First-principles data

rhombohedral Sr$_{5}$Bi$_{2}$Te$_{2}$ (space group R3)
functional: hybrid DFT (HSE06)
calculated band gap: 1.6 eV

monoclinic Ca$_{2}$YTh$_{3}$Sb$_{6}$ (space group C2/m)
functional: r2SCAN, Reuss's bound at 300 K
Reuss bulk modulus at 300 K by r2SCAN: 57.4 GPa

rhombohedral ScNbC$_{2}$ (space group R$\bar{3}$m), neutral carbon vacancy (VC), C-rich conditions
functional: DFT (r2SCAN)
defect formation energy: 0.3 eV

RuTa4Te4 (space group Ibam)
functional: DFT (r2SCAN)
energy of formation: -0.4 eV/atom

MgMoO3 (space group P-1), (211) surface
functional: DFT (r2SCAN)
ionization energy: 4.1 eV

Ba8Sr8Ca7GdMo8O47N (space group P1)
functional: HSE06, on the structure from r2SCAN
electronic permittivity: 4.17

orthorhombic ordered PbSnSe$_{1.8}$S$_{0.2}$ (space group Pmc2$_{1}$)
functional: hybrid DFT (HSE06)
calculated band gap: 1.0 eV

Sc3CoGa2 (space group P4/mmm), (110) surface
functional: DFT (r2SCAN)
surface energy: 1.5 J/m2

rhombohedral ZnHfN$_{2}$ (space group R32)
functional: DFT (r2SCAN)
net moment: 0.0 μB/atom

Hf2Zr4Ru5Pt2 (space group I4/mmm), (001) surface, slab: large
functional: the study of adsorption in BEEF-vdW (on RPBE's structures)
spread of the adsorption energy of H over BEEF-vdW's ensemble: 0.10 eV
spread of the adsorption energy of OH over BEEF-vdW's ensemble: 0.11 eV
spread of the adsorption energy of H less that of OH over BEEF-vdW's ensemble: 0.09 eV

triclinic Au$_{6}$In$_{5}$GeSe$_{12}$ (space group P1)
functional: DFT (r2SCAN)
net moment: 0.0 μB/atom

rhombohedral Nb$_{5}$WOs$_{2}$ (space group R$\bar{3}$m)
functional: DFT (r2SCAN)
net moment: 0.0 μB/atom

Sc5Pd4Pt5ZnSn4 (space group I-4), (101) surface
functional: DFT (LDA)
surface energy: 1.5 J/m2

(110)-oriented orthorhombic K$_{2}$AuAs surface (space group Cmcm)
functional: DFT (r2SCAN)
surface energy: 0.3 J/m2

hexagonal Rb$_{2}$Sc$_{2}$HfO$_{6}$ (space group P6$_{3}$/mcm)
functional: DFT (r2SCAN)
energy of formation: -3.2 eV/atom

Cu3NbO4 (space group I-42m)
functional: DFT (r2SCAN)
energy of formation: -1.4 eV/atom